Simulation summary

When MgCd2HgS4 in #6 is calculated with PBEsol, the orientationally averaged effective hole mass (harmonic average) is 0.355 m0, the G_Hill is 16.86 GPa, the Hill Young's modulus E_H is 46.22 GPa, the Poisson's ratio (Hill) is 0.371 and the longitudinal sound velocity v_l (polycrystalline) is 4.080 km/s.

When CdZn3SeTe3 in #38 is calculated with r2SCAN, the orientationally averaged effective hole mass (harmonic average) is 0.235 m0.

We ran SCAN+rVV10 on Be2Ge2PBiAs2 in #5 (remark: doubtful: the gap is so narrow that the bands may be inverted) and found that its orientationally averaged effective hole mass (harmonic average) is 0.136 m0.

We ran HSE06 on CsRbAu2Br2F4 in #8 (remark: doubtful) and found that its orientationally averaged effective hole mass (harmonic average) is 2.806 m0.

We ran r²SCAN+D3(BJ) on Y2Cl2I3Br in #1 and found that its orientationally averaged effective hole mass (harmonic average) is 1.237 m0, its ω_max(Γ) of the simulation cell is 257.9 cm^-1 and its excess enthalpy over a mechanical mixture of C2/m YClBr2 and C2/m YClI2 is 1.708 meV per atom.

When BaAgAsSe3 in P21/m is calculated with PBEsol (remark: doubtful: the gap is so narrow that the bands may be inverted), the orientationally averaged effective hole mass (harmonic average) is 0.605 m0.

We ran r2SCAN on NaAuF2 in #194 and found that its orientationally averaged effective hole mass (harmonic average) is 1.478 m0 and its median optical transition energy is 4.918 eV.

We ran HSE06 on NaICl in #1 (remark: doubtful) and found that its orientationally averaged effective hole mass (harmonic average) is 1.061 m0.

We ran r2SCAN on BaCaZnS3 in #63 and found that its orientationally averaged effective hole mass (harmonic average) is 0.659 m0.

When Ag2Al2SSe3 in #5 is calculated with r2SCAN (remark: doubtful), the orientationally averaged effective hole mass (harmonic average) is 0.589 m0.

We ran r²SCAN-L on Ba2HgO2Cl2 in #12 (remark: doubtful) and found that its orientationally averaged effective hole mass (harmonic average) is 2.944 m0.

We ran PBEsol on LaLuNb2S8 in I-4 and found that its orientationally averaged effective hole mass (harmonic average) is 0.820 m0 and its ω_max(Γ) of the simulation cell is 412.7 cm^-1.

We ran r2SCAN on MgZn7S6O2 in #156 and found that its orientationally averaged effective hole mass (harmonic average) is 0.528 m0, its ω_max(Γ) of the simulation cell is 534.5 cm^-1 and its excess enthalpy over a mechanical mixture of P3m1 MgZn7O8 and P3m1 MgZn7S8 is 56.38 meV per atom.

We ran r²SCAN+D3(BJ) on Rb2LuScS4 in P-3m1 and found that its orientationally averaged effective hole mass (harmonic average) is 0.622 m0.

We ran r2SCAN on YSbO3 in #160 (remark: doubtful) and found that its orientationally averaged effective hole mass (harmonic average) is 2.158 m0.

We ran r²SCAN+D3(BJ)-ATM on SrS2O6 (strontium dithionate) in #146 and found that its orientationally averaged effective hole mass (harmonic average) is 2.152 m0.

We ran r2SCAN on Sr2LuAgF8 in I4/mmm (remark: doubtful) and found that its orientationally averaged effective hole mass (harmonic average) is 7.908 m0.

When MgTiRhIn in #216 is calculated with WC, the orientationally averaged effective hole mass (harmonic average) is 0.943 m0.

We ran LDA on Mg2CdZn3S6 in P3m1 (remark: doubtful) and found that its orientationally averaged effective hole mass (harmonic average) is 0.627 m0.

When Al5P3Sb2 in #119 is calculated with mTASK (remark: doubtful), the orientationally averaged effective hole mass (harmonic average) is 0.319 m0.

We ran r2SCAN on MgAg2SiS4 in #121 and found that its orientationally averaged effective hole mass (harmonic average) is 1.154 m0.

When RbNaMg2P2 in P4mm is calculated with TPSS (remark: doubtful), the orientationally averaged effective hole mass (harmonic average) is 0.745 m0.

When Sr4TeS3 in #221 is calculated with LDA, the orientationally averaged effective hole mass (harmonic average) is 0.416 m0.

When ZnPSe2S in #2 is calculated with r²SCAN+rVV10 (remark: doubtful), the orientationally averaged effective hole mass (harmonic average) is 0.657 m0.